DFT results

VMoMn4 (space group F-43m) | LDA | density of states within about 0.4 eV of the Fermi level: 1.439 states/eV per atom
Mn3AuN (space group Pm-3m), substitutional C impurity at the N site (C_N), substitution level 1/8 | PBEsol (remark: not the ground state) | density of states within about 0.4 eV of the Fermi level: 0.734 states/eV per atom | spin polarisation near the Fermi level: -8.26 % | net spin moment of the cell: 75.77 μB | largest spin moment on one atom: 2.915 μB
ZrTiPd2Cu2In2 (space group P-4m2), substitutional Nb impurity at the Zr site (Nb_Zr), substitution level 1/4 | PBEsol | density of states within about 0.4 eV of the Fermi level: 0.423 states/eV per atom
germanium(II) sulfide (GeS) (space group Amm2), substitutional Sn impurity at the Ge site (Sn_Ge) (4-fold site), substitution level 1/12 | v2-sregTM | density of states within about 0.4 eV of the Fermi level: 0.072 states/eV per atom
LiTi3O6 (space group R3), neutral Li-on-Ti antisite defect (Li_Ti) (site 3 of 3), supercell size: 40 atoms | HSE06 | density of states within about 0.4 eV of the Fermi level: 0.096 states/eV per atom | spin polarisation near the Fermi level: 76.61 % | net spin moment of the cell: 1 μB | largest spin moment on one atom: 0.146 μB
TaMo8 (space group I4/mmm), substitutional Pb impurity at the Mo site (Pb_Mo) (next to 6 Mo and 2 Ta), substitution level 1/24 | v2-sregTM | density of states within about 0.4 eV of the Fermi level: 0.607 states/eV per atom
Ta6VFe (space group I4/mmm), neutral Ta-on-Fe antisite defect (Ta_Fe), supercell size: 32 atoms | HSE06 | density of states within about 0.4 eV of the Fermi level: 0.884 states/eV per atom
Ag8Sn (space group I4/mmm), substitutional Cu impurity at the Ag site (Cu_Ag) (next to 10 Ag and 2 Sn), substitution level 1/24 | LDA | density of states within about 0.4 eV of the Fermi level: 0.275 states/eV per atom
TiV2Nb2Cr2 (space group C2/m) | mBEEF | density of states within about 0.4 eV of the Fermi level: 1.108 states/eV per atom
Ti2NbMo5 (space group I4/mmm) | LDA | density of states within about 0.4 eV of the Fermi level: 1.035 states/eV per atom
Zr4WZn3 (space group P4/mmm), Ag substituting for Zn (next to 1 W, 5 Zn and 8 Zr), 1 in 12 | r2SCAN | density of states within about 0.4 eV of the Fermi level: 0.705 states/eV per atom
Pd4CuIn (space group C2/m), neutral Pd-site vacancy (V_Pd) (next to 3 Cu, 2 In and 7 Pd), supercell size: 36 atoms | r2SCAN | density of states within about 0.4 eV of the Fermi level: 0.471 states/eV per atom
AuBi2As (space group R3m), Sn substituting for Bi (site 1 of 2), 7.14% Sn | PBEsol | density of states within about 0.4 eV of the Fermi level: 0.438 states/eV per atom
B2 PdAl (space group Pm-3m), substitutional Hf impurity at the Pd site (Hf_Pd), substitution level 1/16 | r2SCAN | density of states within about 0.4 eV of the Fermi level: 0.404 states/eV per atom
Nb2Mn3Rh (space group P63/mmc), Cu substituting for Rh, 1 in 6 | r²SCAN+SOC | density of states within about 0.4 eV of the Fermi level: 0.976 states/eV per atom
Nb4O5 (space group P42/nmc), substitutional Cu impurity at the Nb site (Cu_Nb), substitution level 1/16 | r2SCAN | density of states within about 0.4 eV of the Fermi level: 0.310 states/eV per atom
YAu2Si2 (space group I4/mmm), substitutional Sb impurity at the Si site (Sb_Si), substitution level 1/10 | r2SCAN | density of states within about 0.4 eV of the Fermi level: 0.215 states/eV per atom
TiNbW2N4 (space group Amm2), neutral N interstitial, 24-atom cell | r²SCAN+SOC | density of states within about 0.4 eV of the Fermi level: 0.221 states/eV per atom
Pt5Zn2Al (space group Pbam), substitutional Pd impurity at the Pt site (Pd_Pt) (next to 1 Al, 7 Pt and 4 Zn), substitution level 1/20 | r²SCAN+SOC | density of states within about 0.4 eV of the Fermi level: 0.360 states/eV per atom
Ti5Nb3C2N6 (space group Pm), Hf substituting for Nb (next to 1 C and 5 N), 1 in 6 | BEEF-vdW | density of states within about 0.4 eV of the Fermi level: 0.405 states/eV per atom
B11 TiAg, substitutional vanadium impurity at the Ti site, substitution level 1/16 | AM05 | density of states within about 0.4 eV of the Fermi level: 0.656 states/eV per atom
PdAuSb4 (space group P4/mmm) | WC | density of states within about 0.4 eV of the Fermi level: 0.374 states/eV per atom
MgAg6Al (space group P-6m2), neutral Ag-site vacancy (V_Ag) (site 1 of 2), supercell size: 24 atoms | HSE06 (remark: doubtful) | density of states within about 0.4 eV of the Fermi level: 0.271 states/eV per atom
LaCrFeP2 (space group I-4m2) | HSE06 | density of states within about 0.4 eV of the Fermi level: 0.285 states/eV per atom | spin polarisation near the Fermi level: 10.57 % | largest spin moment on one atom: 2.249 μB